Computed values

With PBEsol, we obtain for SrCdPI (Pmm2) a lattice constant a of 4.500 Å, a lattice constant b of 4.965 Å and a lattice constant c of 6.885 Å.
With PBEsol, we obtain for a neutral Se vacancy (site 1 of 2) in Pt4TeS3Se4 (P3) (36-atom cell, from the pure elements) (remark: doubtful) a formation energy of 1.95 eV.
Calculations on Zn4TeSSe2 (Cm) with PET-OMAD-S (machine-learned potential) yield a bulk modulus of 61 GPa.
Calculations on the B1 indium nitride(001) surface (4.7 Å film) with PET-OMAD-S (machine-learned potential) yield a surface energy of 0.82 J/m².